We ran HSE on tetragonal BaPd3Ga4 [#123] and found that its density of states within about 0.4 eV of the Fermi energy is 0.367 states/eV per atom, its shear modulus (VRH average) is 16.16 GPa, its Hill-averaged Young's modulus is 45.02 GPa, its elastic stiffness coefficient c11 is 122.4 GPa, its elastic stiffness coefficient c12 is 40.31 GPa and its elastic stiffness coefficient c13 is 52.11 GPa.
We ran rev-vdW-DF2 on the N_i^0 defect in cubic K2HfTaO6 [#225] (simulation box of 40 atoms) and found that its density of states within about 0.4 eV of the Fermi energy is 0.216 states/eV per atom.
We ran MS0 on the S_Se defect (site 2 of 2) in hexagonal NbSe2 [#194] (on 1 of 32 sublattice sites) (remark: doubtful: the cells may differ in a second way, such as a distortion that only some of them made, so their differences needn't come from the stated change) and found that its density of states within about 0.4 eV of the Fermi energy is 0.565 states/eV per atom.
We ran HSEsol on the Y_i^0 defect in tetragonal YPdGa2Al4 [#123] (simulation box of 32 atoms) and found that its density of states within about 0.4 eV of the Fermi energy is 0.248 states/eV per atom.
When monoclinic ordered YSi1.5Ge1.5 [#12] is calculated with BEEF-vdW, the density of states within about 0.4 eV of the Fermi energy is 0.352 states/eV per atom.
We ran GGA-PBEsol on Cl substituting for O (site 1 of 4) in CoP2O7 [C2] (1 in 21) and found that its density of states within about 0.4 eV of the Fermi energy is 0.405 states/eV per atom, its spin polarization P close to the Fermi level is -44.63 %, its net magnetic moment of the simulation cell (spin only) is 13.92 μ_B and its maximum local spin moment is 3.065 μ_B.
When tetragonal Al2Fe25 [#139] (intermediate pair) is calculated with GGA-PBEsol (remark: doubtful), the density of states within about 0.4 eV of the Fermi energy is 1.339 states/eV per atom, the spin polarization P close to the Fermi level is 1.50 %, the net magnetic moment of the simulation cell (spin only) is 6.521 μ_B and the maximum local spin moment is 1.525 μ_B.
We ran AM05 on monoclinic Ba3Pd7In2 [#12] and found that its density of states within about 0.4 eV of the Fermi energy is 0.434 states/eV per atom.
We ran r²SCAN on rhombohedral LaMn4Se8 [#166] and found that its density of states within about 0.4 eV of the Fermi energy is 0.410 states/eV per atom, its spin polarization P close to the Fermi level is 99.00 % and its maximum local spin moment is 4.366 μ_B.
We ran r²SCAN on the V_Ba^0 defect (next to 10 Ga and 2 Sn) in orthorhombic Ba2Ga3Sn [#25] (simulation box of 24 atoms) and found that its density of states within about 0.4 eV of the Fermi energy is 0.395 states/eV per atom.
When the Bi_Ta defect in orthorhombic TaPd2 [#71] (on 1 of 9 sublattice sites) is calculated with optB88-vdW, the density of states within about 0.4 eV of the Fermi energy is 0.623 states/eV per atom.
When orthorhombic Ag2Cu3 [#69] is calculated with r²SCAN, the density of states within about 0.4 eV of the Fermi energy is 0.263 states/eV per atom.